{"formula": "CH/PtTeSe heterobilayer", "xc": "r2SCAN+rVV10 with HSE06 band edges", "remark": "this method failed a lab check: barrier for holes", "hole barrier from the lower sheet into the upper [eV]": -0.189}
{"formula": "GaS/InSe heterobilayer", "xc": "r2SCAN+rVV10 with HSE06 band edges", "remark": "this method failed a lab check: barrier for holes", "hole barrier from the lower sheet into the upper [eV]": 0.383}
{"formula": "Bi2Te2S on TiNBr", "xc": "r2SCAN+rVV10 with HSE06 band edges", "remark": "unreliable, as it has next to no gap; this method failed a lab check: barrier for holes", "hole barrier from the lower sheet into the upper [eV]": -1.21}
{"formula": "ZrSSe on HfNI", "xc": "r2SCAN+rVV10 with HSE06 band edges", "remark": "this method failed a lab check: barrier for holes", "hole barrier from the lower sheet into the upper [eV]": 1.07}